- clean (0001) surface of ruthenium, one impact of a neutral 5 eV Cl atom, normal incidence, impact parameter 0.77 Å to a topmost Ru and 1.30 Å to a second Ru 2.0 Å below the top, T = 0 K: r2SCAN molecular dynamics (remark: not checked against measurements; one trajectory, not a mean) relaxed depth of the retained Cl under the host's uppermost atom, negative when above -2.0 Å, number of the slab's original bonds that stay broken between surviving atoms after relaxing 0.00